Computed values

Sn₁₀RhGe₄SbO₃₂ (Fmm2, no. 42) was studied in HSE06, where its net moment equals 0.00 μB per atom.

Within r2SCAN+rVV10, LiMgGeO2(BO3) (Pbam) is found to have a net moment of 0.00 μB per atom.

Within r2SCAN+rVV10, AlCo₂Ta₂Sb (I4̄2d, no. 122) is found to have a net moment of 0.00 μB per atom.

MgPr₂O₄ (I4/mmm, no. 139) was studied in r2SCAN (remark: 4f moments left out), where its net moment equals 0.00 μB per atom.

Within r2SCAN, Na2CrO4 (Fddd) is found to have a net moment of 0.00 μB per atom.

Within r2SCANh, Sn₁₇Ti₅Sb₂O₄₈ (C2, no. 5) is found to have a net moment of 0.03 μB per atom.

Within vdW-DF3-opt2, ZrBaSe₃ (Pnma, no. 62) is found to have a net moment of 0.00 μB per atom.

Within r2SCAN+rVV10, Rh₃MgB (Pm3̄m, no. 221) is found to have a net moment of 0.00 μB per atom.

V₃MgO₇ (Pnma, no. 62) was studied in r2SCAN+U (remark: the magnetic order is undecided), where its net moment equals 0.00 μB per atom.

RuO₃ (P4₂/m, no. 84) was studied in r2SCAN, where its net moment equals 0.00 μB per atom.

Within r2SCAN+rVV10, SrBi4S7 (Cm) is found to have a net moment of 0.00 μB per atom.

AuYTe₂ (Cm, no. 8) was studied in r2SCAN+rVV10, where its net moment equals 0.00 μB per atom.

La₂S₃ (Ia3̄, no. 206) was studied in r2SCAN+rVV10, where its net moment equals 0.00 μB per atom.

Within r2SCAN, Sn₃PdK (I4mm, no. 107) is found to have a net moment of 0.00 μB per atom.

Within r2SCAN, Ir₅Ni₂Co (P4̄m2, no. 115) is found to have a net moment of 0.00 μB per atom.

HfScP₂ (I4₁/amd, no. 141) was studied in r2SCAN+rVV10, where its net moment equals 0.00 μB per atom.